Task: estimate the HSE06 result for a (101)-oriented PtTe surface (P4<sub>2</sub>/mmc, tetragonal) (6.8 Å thick).
Answer: average DOS within approximately ±0.2 eV of the Fermi level 0.487 states/eV per atom

Task: estimate the PBEsol result for a thin (0001)-oriented layer of Ca<sub>4</sub>PdPt<sub>2</sub> (thickness t ≈ 8 Å (ordered-cell indices)).
Answer: average DOS within approximately ±0.2 eV of the Fermi level 0.348 states/eV per atom

Q: What does r2SCAN give for the (101) surface of Ca2Rh (I4/mcm) (6.9 Å film)?
A: The average DOS within approximately ±0.2 eV of the Fermi level is 0.833 states/eV per atom.

Q: What does r²SCAN+rVV10 give for NbSi<sub>2</sub>Ta<sub>2</sub> (P4/mbm, tetragonal)?
A: The average DOS within approximately ±0.2 eV of the Fermi level is 0.565 states/eV per atom.

Q: What does r2SCAN give for the (100) surface of LaPtAuAl2 (P4/nmm) (6.6 Å film)?
A: The average DOS within approximately ±0.2 eV of the Fermi level is 0.689 states/eV per atom.

Q: What does r²SCAN+SOC give for AsNaTe<sub>2</sub>Zr<sub>2</sub> (R-3m, rhombohedral)?
A: The average DOS within approximately ±0.2 eV of the Fermi level is 0.294 states/eV per atom.

Q: What does PBEsol give for a (10-10)-oriented InLaPd surface (P-62m, hexagonal) (6.6 Å thick)?
A: The average DOS within approximately ±0.2 eV of the Fermi level is 0.795 states/eV per atom.

Q: What does r²SCAN+SOC give for the (10-10) surface of MoPt5 (P-62m) (12.4 Å film)?
A: The average DOS within approximately ±0.2 eV of the Fermi level is 1.022 states/eV per atom.

Task: estimate the PBEsol result for a (001)-oriented CLa<sub>6</sub>N<sub>2</sub> surface (P-1, triclinic) (8.3 Å thick) (remark: doubtful).
Answer: average DOS within approximately ±0.2 eV of the Fermi level 1.139 states/eV per atom

Task: estimate the SG4 result for a (010)-oriented Ca<sub>6</sub>GaZn<sub>5</sub> surface (Cmmm, orthorhombic) (7.6 Å thick) (remark: doubtful).
Answer: average DOS within approximately ±0.2 eV of the Fermi level 0.859 states/eV per atom

Q: What does HISS give for InPd<sub>2</sub>RhSn<sub>2</sub>Y<sub>3</sub> (Amm2, orthorhombic)?
A: The average DOS within approximately ±0.2 eV of the Fermi level is 0.350 states/eV per atom.

Task: estimate the HSE12s result for a (001)-oriented B<sub>3</sub>Nb<sub>2</sub> surface (Cmcm, orthorhombic) (7.8 Å thick).
Answer: average DOS within approximately ±0.2 eV of the Fermi level 0.214 states/eV per atom